crystal; symmetry; case; theory; remark; result
quartz (O2Si); P3_221; nearest-neighbor P_Si–B_Si pair, -1 charge state, S = 1/2, symmetry close to C1; DD-PBE0 on HSE06 geometries; this charge is never the stable one; "total boron spin population 0.00 electrons; total oxygen spin population 0.47 electrons; total phosphorus spin population 0.52 electrons; total silicon spin population 0.01 electrons"
h-BN; P6_3/mmc; C_N, at the measured lattice, charge 0, spin 1/2, about D3h symmetry; HSE06; -; "total boron spin population 0.15 electrons; total carbon spin population 0.61 electrons; total nitrogen spin population 0.23 electrons"